CuMo3S4 (P-1) by r2SCAN -> average Cu Bader charge 0.59 e, average Mo Bader charge 1.00 e, average S Bader charge -0.90 e
NiZrHf (No. 70) by r2SCAN -> average Hf Bader charge 0.72 e, average Zr Bader charge 0.77 e, average Ni Bader charge -1.50 e
Li2SnP2O7 (P-1) by r2SCAN -> average Li Bader charge 0.91 e, average Sn Bader charge 1.53 e, average P Bader charge 3.86 e, average O Bader charge -1.58 e
Sr5VN5 (Pbcm) by r2SCAN -> average Sr Bader charge 1.42 e, average V Bader charge 1.88 e, average N Bader charge -1.79 e
CuNi14Co (No. 38) by r2SCAN -> average Co Bader charge 0.21 e, average Ni Bader charge -0.01 e, average Cu Bader charge 0.00 e
SrSiH6 (No. 166) by r2SCAN -> average Sr Bader charge 1.55 e, average Si Bader charge 2.82 e, average H Bader charge -0.73 e
SnCuDy (No. 186) by r2SCAN -> average Dy Bader charge 1.51 e, average Cu Bader charge -0.61 e, average Sn Bader charge -0.91 e
Na3InV2O8 (C2/m) by r2SCAN -> average Na Bader charge 0.89 e, average In Bader charge 2.05 e, average V Bader charge 2.24 e, average O Bader charge -1.15 e
TaIrSr2O6 (No. 225) by r2SCAN -> average Sr Bader charge 1.65 e, average Ir Bader charge 1.55 e, average Ta Bader charge 2.92 e, average O Bader charge -1.30 e
TaURbS6 (No. 149) by r2SCAN+rVV10 -> average Rb Bader charge 0.86 e, average U Bader charge 2.18 e, average Ta Bader charge 2.23 e, average S Bader charge -0.88 e
NH4NiWSe4 (No. 1) by r2SCAN+rVV10 -> average N Bader charge -1.14 e, average H Bader charge 0.48 e, average Ni Bader charge 0.37 e, average W Bader charge 1.36 e, average Se Bader charge -0.63 e
Zr2BBr2 (No. 166) by r2SCAN+rVV10 -> average Zr Bader charge 1.76 e, average B Bader charge -2.15 e, average Br Bader charge -0.68 e